DFT results

HSE06 ΔSCF on r2SCAN+rVV10 geometries predicts that a surface O atom (bonded to H and 3 La, and to Zr of the adsorbate; donating an H bond to N; 0.1 Å below the adsorbate-free surface's top heavy atom) beside the adsorbed product of the step O-H* + Zr(NMe2)4 → O-Zr(NMe2)3* + HNMe2 on (0001) face of hexagonal-phase La2O3 after hydroxylation, with OH at an areal density of 10.0 nm⁻² (coverage 0.83 per nm²) (remark: its lab check passed, but had no case like this; one of several forms of this termination; the surface is metastable, as it has a lower form; the substrate's O line converged slowly; the product may have lower forms; a little less sure, as it converged slowly) has a core-level O 1s binding-energy shift (relative to the substrate's own line) of 2.10 eV.
r2SCAN+rVV10 gives (001)-oriented polar orthorhombic ZrO2 (space group Pca2_1) between short-circuited (110)-oriented molybdenum electrodes (8 cation planes thick, bcc Mo strained to fit the film, abrupt single-domain model, polarization counted from cubic fluorite, with 1 O removed for each outermost cation at its top interface, polarized toward the top interface) (remark: not checked against measurements) an out-of-plane electric field in the film (negative if it opposes the polarization) of -4.9 MV/cm.
RPBE ΔSCF on r2SCAN+rVV10 geometries gives a C atom (bonded to 6 Ti of the surface) of reacted Mo(CO)6 (split into C4MoO4 (on Ti), C (on Ti), O (on Ti) and CO (on Ti)) on uncovered (0001) face of titanium (coverage 0.84 per nm²) (remark: not checked against measurements; other products may be lower) a core-level C 1s binding-energy shift (relative to C bonded to O and Mo in gaseous hexacarbonylmolybdenum, after adding the adsorbate-free surface's work function) of -6.72 eV.
PBEsol ΔSCF on r2SCAN+rVV10 geometries gives a C atom (in C4H12N2Sb; bonded to 3 H and N; 1.1 Å above the adsorbate-free surface's top heavy atom; one of 3 alike) of the adsorbed product of the step O-H* + Sb(NMe2)3 → O-Sb(NMe2)2* + HNMe2 on surface-hydroxylated m-HfO2(-111) (2.3 OH_t and 2.3 OH_br per nm²) (coverage 0.76 per nm²) (remark: not checked against measurements; the product may have lower forms; less sure, as electrons probably drifted into a level that the hole pulls down) a core-level C 1s binding-energy shift (relative to C bonded to 3 H and N in gaseous Sb(NMe2)3) of -0.20 eV.
HSE06 + one-dimensional multiphonon theory predicts that the gallium vacancy next to the hydrogen interstitial (V_Ga–H_i) in beta-gallium oxide (on the Ga site with 4 O neighbours at a mean 1.84 Å, net spin 2 μB at charge +2 and 1 μB at charge +1) (remark: the same atoms are lower as another defect; the carrier changes its orbital on the way; one vibration describes it poorly; from an extrapolated curve; other routes probably dominate; such values missed their lab check badly, and real capture can be far faster) has a direct multiphonon capture cross-section at 300 K (electron capture at charge +2) of 3.4e-16 cm², a direct multiphonon capture cross-section at 150 K (electron capture at charge +2) of 3.3e-16 cm², a direct multiphonon capture cross-section at 450 K (electron capture at charge +2) of 3.3e-16 cm², a direct multiphonon capture coefficient at 300 K (electron capture at charge +2) of 7.6e-09 cm³/s and an activation energy of the capture cross-section near 300 K (electron capture at charge +2) of 0.00 eV.
optB88-vdW//rev-vdW-DF2 gives an atom of oxygen bound to the silicon-terminated (110) face of Mo3Si already covered with 11.1 carbon atoms per square nanometer (1.35 nm² cell) (remark: the same calculation in rev-vdW-DF2 missed its lab check on clean surfaces; the surface itself rearranges; the layer rearranges into a lower form than its reference; may include a further rebuilding of the surface) a formation energy (against H2O(g) and H2(g)) of -1.00 eV and a change in adsorption energy from the clean surface (positive if weaker) of -0.24 eV.
ωB97M-V//ωB97X-D3(BJ) predicts that the homogeneous gas reaction in which Pt(CH2CHCH2)2 oxidatively adds CH3OH to afford PtH(CH2CHCH2)2(CH3O) has a Eckart tunneling factor at the highest transition state (100 °C) of 2.4, a Eckart tunneling factor at the highest transition state (200 °C) of 1.7, a Eckart tunneling factor at the highest transition state (300 °C) of 1.4 and a Eckart tunneling factor at the highest transition state (400 °C) of 1.3.
r2SCAN + T-matrix and Boltzmann transport predicts that rhodium at a substitutional site (RhSi) in silicon (Si) (charge -1, no free-carrier scattering, 1e20 defects/cm³) (remark: this method missed its lab check on dopants that give free carriers; rough, as its electronic state depends on the k-points; its structure depends on the supercell's size) has a lattice thermal conductivity at 300 K (with only the defect's mass change) of 83.3 W/(m K) and a lattice thermal conductivity at 300 K (with only the defect's force-constant change) of 57.1 W/(m K).